At the RPBE-D3//r2SCAN+rVV10 level, N2 adsorbed on bare amorphous InGaZnO4 (coverage 0.86 per nm², intact) (remark: not checked against measurements; one small patch, and a learned potential made the glass) shows an adsorption energy, defined as E(adsorbate/surface) − E(surface) − E(free adsorbate) of -0.24 eV. According to PBE0-D3(BJ)//ωB97X-D3(BJ), gaseous Mo(CO)2⁻ (doublet, anion of: dicarbonylmolybdenum) has a ΔEel(doublet → quartet) of 0.20 eV. According to rev-vdW-DF2, the reaction CuCl* → Cu* + Cl* on Al-terminated θ-CuAl2(001) precovered with 6.8 CH3 per nm² (1.46 nm² cell) (remark: this method puts whole depositions too far uphill; the surface itself rearranges; the layer rearranges into a higher form than its reference, and a lower one may exist; an adsorbed state may be short-lived; an adsorbed atom has sunk below the surface) has a ΔE_rxn (species adsorbed separately) of -0.44 eV. According to PBEsol, polar orthorhombic (Pca21) ZrO2 with Ge on 6.25% of the cation sites and uncompensated vacancies on 1.56% of the O sites (stress-free, one quasi-random Zr30Ge2O63 cell) (remark: not checked against measurements) has a BH of 188 GPa and a polycrystalline shear modulus in the Hill approximation of 90 GPa.